crystal	space group	method	result
TiWRe2	#225	GGA-PBEsol	net magnetic moment μ 0.0 μB/atom
YCuOBr2	#129	HSE	calculated electronic band gap 3.2 eV
Ti3TaC3N	#221	r²SCAN	bulk elastic modulus 293 GPa
BaCu2Si(0 0 1) surface	#59	r²SCAN	surface formation energy 0.7 J/m^2
TlZnO(AsO4)	#58	r²SCAN	shear modulus 25 GPa; E 67 GPa
Na3Fe6Co18SiP14	#35	r²SCAN	shear modulus 95 GPa; E 234 GPa
NaTa7Sn2C6	#160	r²SCAN	net magnetic moment μ 0.0 μB/atom
Zr5Ge4	#146	r²SCAN	formation enthalpy -0.8 eV/atom